| Compound | Space group | Case | Method | Remark | Result |
|---|---|---|---|---|---|
| BaCu$_3$O$_4$ | Cmmm | +2.25% [001] uniaxial strain, lateral dimensions fixed | PBEsol | doubtful | maximum atom-resolved spin moment 0.177 μB; energy relative to the unstrained structure 1.102 meV atom⁻¹ |
| FeIO$_6$Rb | P312 | under an applied pressure of 20 GPa | revPBE0 | - | maximum atom-resolved spin moment 1.847 μB |
| ClHoS | Pmmn | under an applied pressure of 2 GPa | rev-vdW-DF2 | doubtful: the cells may be in different spin or electronic states, so their differences needn't come from the stated change | maximum atom-resolved spin moment 3.759 μB |
| Cl$_6$Cs$_2$Np | Fm$\bar{3}$m | - | PBEsol+SOC | - | maximum atom-resolved spin moment 2.744 μB; maximum magnitude of the site-projected orbital moment 3.874 μB |
| InCrGaF6 | C2 | - | LDA+U | - | maximum atom-resolved spin moment 3.760 μB |
| CoIr$_9$Ru$_2$ | P4/mmm | - | LDA (VWN) | doubtful | maximum atom-resolved spin moment 0.252 μB |
| Br$_3$Cs$_2$I$_3$Mo | P$\bar{3}$m1 | (0001) in-plane biaxial strain of +2% | rMGGAC | doubtful | maximum atom-resolved spin moment 1.828 μB |
| Cr4InTe8 | F-43m | spins up-up-down-down | HSE12s | - | maximum atom-resolved spin moment 3.310 μB |